Computed values

A surface Hf atom (bonded to 4 F and 4 O; 2.2 Å below the adsorbate-free surface's top heavy atom) beside intact adsorbed MeSH on fluorinated monoclinic HfO₂(1̄11) surface (18.3 F/nm²) (coverage 0.76 per nm²) was studied in HSE06 ΔSCF on r²SCAN+rVV10 geometries (remark: its lab check passed, but had no case like this; the surface is metastable, as it has a lower form; its calibration, in a metal, may not carry over; a bond of the surface opens; less sure for a transition metal in a compound), where its core-level Hf 4f7/2 binding energy (from the vacuum level of the adsorbate-free surface, calibrated to one measured line) equals 24.90 eV.